First-principles data

Crystal & Case & Functional & Remark & Ligand uptake energy (negative = exothermic) [eV] \\
\hline
amorphous AlOF & reaction AlI2* + F* + SiI4(g) → AlI3* + SiFI3(g) at a top Al atom (originally bonded to 4 F and 2 O), in a rebuilt form of the surface, 1.39 nm² cell & RPBE//r2SCAN+rVV10 & not checked against measurements; a state may be metastable; one site of one small amorphous model & 1.30 \\
fluorine-terminated m-HfO$_2$($\bar{1}$11) with a F surface density of 18.3 nm⁻² & reaction Hf* + TMEDA(g) → Hf(TMEDA)* (TMEDA = tetramethylethylenediamine) at a top Hf atom (originally bonded to already come out onto the surface, 6.3 Å from its site, and has 6 F), in a rebuilt form of the surface, 1.31 nm² cell & rev-vdW-DF2//r2SCAN+rVV10 & not checked against measurements; the surface has many rebuilt forms, and lower ones may exist; the surface is metastable, as it has a lower form & -2.40 \\
amorphous GaF$_3$ & reaction Ga* + F* + Sn(acac)2(g) → Ga(acac)* + SnF(acac)(g) at a top Ga atom (originally bonded to 5 F), 1.39 nm² cell & ωB97M-V//r2SCAN+rVV10 & not checked against measurements; one site of one small amorphous model & -1.19 \\
ZnF2(110) & reaction Zn(hfac)* + F* + Hhfac(g) → Zn(hfac)2* + HF(g) at a top Zn atom (originally bonded to 5 F), 1.65 nm² cell & rev-vdW-DF2//r2SCAN+rVV10 & not checked against measurements; a state may be metastable & 0.77 \\
fluorinated (0001)-oriented alpha-phase Al$_2$O$_3$, fluorine areal density 10.2×10¹⁴ cm⁻² & reaction Al(NMe2)2* + F* + Ga(NMe2)3(g) → Al(NMe2)3* + GaF(NMe2)2(g) at a top Al atom (originally bonded to 3 F and 3 O), in a rebuilt form of the surface, 1.37 nm² cell & rev-vdW-DF2//r2SCAN+rVV10 & not checked against measurements; a state may be metastable; the starting site has a lower form; the surface has many rebuilt forms, and lower ones may exist & 0.61 \\
amorphous HfF$_4$ & reaction HfCl3* + F* + SiCl4(g) → HfCl4* + SiFCl3(g) at a top Hf atom (originally bonded to 6 F), 1.39 nm² cell & ωB97M-V//r2SCAN+rVV10 & not checked against measurements; a state may be metastable; one site of one small amorphous model & 0.26 \\
amorphous AlF$_3$ & reaction Al* + PMe3(g) → Al(PMe3)* at a top Al atom (originally bonded to 5 F), 1.39 nm² cell & RPBE//r2SCAN+rVV10 & not checked against measurements; a state may be metastable; one site of one small amorphous model & -0.60 \\
fluorinated monoclinic HfO2(-111), with 18.3 F per nm² & reaction Hf(NMe2)* + F* + HNMe2(g) → Hf(NMe2)2* + HF(g) at a top Hf atom (originally bonded to already come out onto the surface, 6.3 Å from its site, and has 6 F), in a rebuilt form of the surface, 1.31 nm² cell & RPBE//r2SCAN+rVV10 & not checked against measurements; the surface has many rebuilt forms, and lower ones may exist; the surface is metastable, as it has a lower form & 1.69 \\
HfF$_4$(100) facet & reaction Hf(PMe3)* + PMe3(g) → Hf(PMe3)2* at a top Hf atom (originally bonded to 6 F), 1.52 nm² cell & RPBE//r2SCAN+rVV10 & not checked against measurements; a state may be metastable & 1.44 \\
pristine wurtzite ZnO(10$\bar{1}$0) & reaction ZnCl2(CO)* + CO(g) → ZnCl2(CO)2* at a top Zn atom (originally bonded to 3 O), 1.34 nm² cell & ωB97M-V//r2SCAN+rVV10 & not checked against measurements; a state may be metastable & -0.08 \\